DFT results

DFT-LDA gives CN2Nb6 (space group P-31c, trigonal) a density of states within about 0.4 eV of the Fermi level of 0.369 states/eV per atom.
rigid-ion Morse (force field) predicts that GeO8Sn3 (space group Cmmm, orthorhombic) has a volume of 11.3 Å³/atom.
bond-order (force field) predicts that CdTe2Zn (space group R3m, rhombohedral) (+1% uniaxial deformation along [11-20]) has a volume of 30.8 Å³/atom.
mBJ+SOC gives Ge2Sb2Se5 (space group Cm, monoclinic) (remark: doubtful: the gap is so narrow that the bands may be crossed or inverted) a calculated band gap of 0.09 eV.